| Formula | Space group | System | Functional | Result |
|---|---|---|---|---|
| Ga27As26S | F-43m | - | r2SCAN meta-GGA | G 39 GPa; modulus of elasticity in tension 98 GPa |
| Ca2MgIr2 | Immm, no. 71 | nonmagnetic calculation | r2SCAN meta-GGA | ΔH_f -0.42 eV/atom |
| ω-tungsten diboride | - | (20-25) surface | r²SCAN+rVV10 | E_surf 2.83 J/m^2 |
| La2SbSe | P4/mmm, no. 123 | - | r²SCAN+rVV10 | average volume per atom 31.6 A^3/atom |